{"compound": "Ba5SnS6", "space_group": "C2/m", "system": "-3% (100) biaxial strain", "method": "PBEsol", "direction-averaged in-plane stress σip (positive for tension) [GPa]": -2.189}
{"compound": "Ca2MgSi2O7", "space_group": "P-421m", "method": "PBEsol", "median photon energy of the optical transitions [eV]": 10.62}
{"compound": "Cu4In3Bi", "space_group": "C2/m", "method": "r2SCAN", "enthalpy of formation [eV atom⁻¹]": 0.0}
{"compound": "Ag3TaS3Te", "space_group": "R3m", "method": "M08-HX", "calculated electronic band gap [eV]": 4.7}
{"compound": "CuScSnSe4", "space_group": "Imma", "method": "PET-OMat-S (machine-learned potential)", "remark": "without LO-TO splitting", "highest phonon wavenumber at q = 0 (without LO–TO splitting) [cm-1]": 261}
{"compound": "CH3GeNO", "space_group": "Pnma", "method": "r²SCANh+SOC", "calculated minimum vertical band gap [eV]": 6.353}
{"compound": "HfPtCuIn", "space_group": "P4222", "method": "mBEEF", "density of states N(E) averaged over approximately EF ± 0.4 eV [states/eV per atom]": 0.453}
{"compound": "ScCu", "space_group": "Pm-3m", "system": "on the lattice of ScAg", "method": "r2SCAN", "elastic stiffness constant C44 [GPa]": 30.77, "Hill-averaged Poisson ratio": 0.243, "aggregate compressional wave velocity VP [km s⁻¹]": 4.328, "polycrystalline shear wave velocity [km s⁻¹]": 2.522, "Debye temperature ΘD from the average sound velocity [K]": 307.0}
{"compound": "chalcopyrite ZnSnP2", "space_group": "I-42d", "system": "+1% biaxial strain in the (110) plane", "method": "LAK", "calculated electronic band gap [eV]": 1.6, "lab value": "unstrained ZnSnP2 (I-42d): band gap 1.66 eV (298 K, direct)"}
{"compound": "Pb2WTiO6", "space_group": "C2/m", "method": "HISS", "cell volume per atom [Å^3/atom]": 12}
{"compound": "MnIrO4", "space_group": "P2/m", "method": "LDA", "remark": "doubtful: it includes the strain energy of another functional's geometry", "enthalpy of formation [eV atom⁻¹]": -1.3}
{"compound": "Ba2Ag4InSi3", "space_group": "P-4m2", "method": "PBEsol", "remark": "without LO-TO splitting", "highest phonon wavenumber at q = 0 (without LO–TO splitting) [cm-1]": 271}
{"compound": "AuCd2InSe4", "space_group": "I-42m", "method": "PBEsol", "enthalpy of formation [eV atom⁻¹]": -0.4}
{"compound": "ordered Sc0.5In0.5N", "space_group": "P3m1", "method": "HSE06", "calculated electronic band gap [eV]": 1.8}
{"compound": "LaLuBi2", "space_group": "P4/mmm", "method": "r2SCAN", "calculated electronic band gap [eV]": 0.0}
{"compound": "LuCr2AlO6", "space_group": "R3", "system": "lattice parameters set to ScCr2AlO6 values", "method": "MACE-MPA-0+D3(BJ) (machine-learned potential)", "elastic stiffness constant C44 [GPa]": 110.3, "Hill-averaged Poisson ratio": 0.334, "aggregate compressional wave velocity VP [km s⁻¹]": 7.461, "polycrystalline shear wave velocity [km s⁻¹]": 3.729, "Debye temperature ΘD from the average sound velocity [K]": 575.7}